Simulation summary

| compound | space group | system | functional | remark | surface energy γ [J/m²] |
|---|---|---|---|---|---|
| thiospinel CuCr$_{2}$S$_{4}$(310) | - | - | r²SCAN | - | 0.90 |
| Gd$_{3}$InO$_{6}$(21$\bar{3}$1) | R$\bar{3}$ | - | r²SCAN | - | 1.25 |
| Cr$_{3}$Mn$_{2}$(001) | I4/mmm | - | r²SCAN+rVV10 | - | 1.73 |
| CsK$_{2}$CuGe$_{4}$(010) | Pnma | - | r²SCAN | may be polar | 0.38 |
| Mn$_{4}$Co$_{8}$Si$_{3}$B(100) | Pm$\bar{3}$m | - | r²SCAN | - | 2.23 |
| Ca4ScAsS4 | P4/nmm | (112) surface | r²SCAN | - | 0.66 |
| β-FeB | Pnma | (211) surface | r²SCAN | - | 2.41 |
| BaCdPF(10$\bar{1}$7) | R$\bar{3}$m | - | r²SCAN | - | 0.46 |
| ScW$_{2}$CoB$_{3}$(010) | Cmcm | - | r²SCAN | - | 3.01 |
| Mn$_{5}$FeGe$_{2}$(100) | P$\bar{4}$m2 | - | r²SCAN | - | 1.69 |
| CuMg$_{2}$AlTe$_{4}$(101) | I$\bar{4}$2m | - | r²SCAN+rVV10 | - | 0.54 |
| Mn2YB2 | I4/mmm | (116) face | r²SCAN | - | 2.10 |
| MgMn3Te6 | P-31c | (2-1-12) surface | r²SCAN | - | 0.30 |
| NiTh3N2 | Cmcm | (131) surface, no spin | r²SCAN | - | 1.29 |
| ZnMnO$_{2}$(112) | I$\bar{4}$2d | - | r²SCAN | may be polar | 1.35 |
| zinc-blende BeS(110) | F$\bar{4}$3m | - | r²SCAN | - | 0.71 |
| Li$_{2}$NiMo$_{3}$N$_{6}$(0001) | P6$_{3}$22 | - | r²SCAN | - | 1.65 |
| Zr$_{4}$V$_{3}$CrAs$_{4}$(10$\bar{1}$) | Pm | - | r²SCAN | - | 1.90 |
| Sr$_{3}$NiPd$_{8}$(0001) | R3m | - | r²SCAN | - | 1.02 |
| Ni3Ga2As | Pnma | (011) surface, no spin | r²SCAN | - | 1.42 |
| BaLaV$_{2}$O$_{6}$(001) | P4/mmm | - | r²SCAN | - | 1.17 |
| FeCoSi(010) | C2/m | - | r²SCAN | - | 2.09 |
| Zr3TaS8 | R-3m | (0001) surface | r²SCAN+rVV10 | - | 0.16 |
| YMn2GaZr2N6 | Cm | (010) surface | r²SCAN | - | 1.78 |